Cu6Zn2Ge (Cmcm, No. 63) was studied in r2SCAN, where its formation energy from the elements equals -0.03 eV/atom. WRh (Pmma, No. 51) was studied in r2SCAN, where its formation energy from the elements equals -0.14 eV/atom. Within r2SCAN+rVV10, Ca3Al2Si3O12 (Ia-3d) is found to have a formation energy from the elements of -3.38 eV/atom. When it is measured, the formation enthalpy is -1583.8 kcal/mol (grossular). Within r2SCAN, CuZnScTe3 (C2/m) is found to have a formation energy from the elements of -0.79 eV/atom. AgGa5Se8 (P-42m, No. 111) was studied in r2SCAN, where its formation energy from the elements equals -0.65 eV/atom. thortveitite-type indium pyrosilicate was studied in r2SCAN+rVV10, where its formation energy from the elements equals -2.56 eV/atom. Rb2ZrSi3O9 (P63/m) was studied in r2SCAN, where its formation energy from the elements equals -3.07 eV/atom. Within r2SCAN+U, Ca2MnSnO6 (P21/c) is found to have a formation energy from the elements of -2.55 eV/atom. Ba2TiSi2O8 (P4bm, No. 100) was studied in r2SCAN, where its formation energy from the elements equals -3.29 eV/atom. Hf3SiO8 (I-42m, No. 121) was studied in r2SCAN, where its formation energy from the elements equals -3.57 eV/atom. CuHg2AlS4 (I-4) was studied in r2SCAN, where its formation energy from the elements equals -0.59 eV/atom. Ni2Ge (dinickel germanide) (Pnma, No. 62) was studied in r2SCAN, where its formation energy from the elements equals -0.26 eV/atom. Experiment gives it a formation enthalpy of -110.1 kJ/mol. RbSbBrF3 (P-1, No. 2) was studied in r2SCAN+rVV10, where its formation energy from the elements equals -2.39 eV/atom. Within r2SCAN+rVV10, SbAs3Te6 (R3m) is found to have a formation energy from the elements of -0.02 eV/atom. Fe4CoB2P (I4/mcm, No. 140) was studied in r2SCAN, where its formation energy from the elements equals -0.26 eV/atom. Within r2SCAN+rVV10, ordered CuInTe1.5S0.5 (C2, No. 5) is found to have a formation energy from the elements of -0.39 eV/atom. Ho3GaTe2 (C2/m, No. 12) was studied in r2SCAN+rVV10, where its formation energy from the elements equals -1.31 eV/atom. Within r2SCAN+rVV10, MgAgBi (F-43m, No. 216) is found to have a formation energy from the elements of -0.13 eV/atom. BaMn2Fe4O11 (P63/mmc) was studied in r2SCAN+U, where its formation energy from the elements equals -1.92 eV/atom. Within r2SCAN, Ti3Ni2Zn3 (P-62m, No. 189) is found to have a formation energy from the elements of -0.31 eV/atom. Ta5Mo4Fe (P4/mmm, No. 123) was studied in r2SCAN, where its formation energy from the elements equals -0.16 eV/atom. Within r2SCANh, CaV2O6 (calcium metavanadate) (C2/m, No. 12) is found to have a formation energy from the elements of -2.83 eV/atom. Experiment gives it a formation enthalpy of -2.6824 eV/atom (single crystal, 298 K). Within r2SCAN+U+rVV10, K2Cu3Ge5O14 (P-1) is found to have a formation energy from the elements of -1.68 eV/atom. Within HSE06, Cd2ZnTe3 (Imm2, No. 44) is found to have a formation energy from the elements of -0.59 eV/atom. ilmenite-type lithium metaarsenate (R-3, No. 148) was studied in HSE06, where its formation energy from the elements equals -1.62 eV/atom. ScZr2N3 (P-3m1, No. 164) was studied in r2SCAN, where its formation energy from the elements equals -2.04 eV/atom. TiNb2C3 (C2/m, No. 12) was studied in r2SCAN, where its formation energy from the elements equals -0.78 eV/atom. CaBi2Te4 (R-3m, No. 166) was studied in r2SCAN+rVV10, where its formation energy from the elements equals -0.72 eV/atom. Within r2SCAN+rVV10, ThAsSe (P4/nmm, No. 129) is found to have a formation energy from the elements of -1.66 eV/atom. Ta6C3N (R3, No. 146) was studied in vdW-DF-cx, where its formation energy from the elements equals -0.77 eV/atom. Within r2SCAN+U, SrZnV(PO4)2 (P-1, No. 2) is found to have a formation energy from the elements of -2.65 eV/atom. Hf6PtC4 (C2/m) was studied in r2SCAN, where its formation energy from the elements equals -0.74 eV/atom.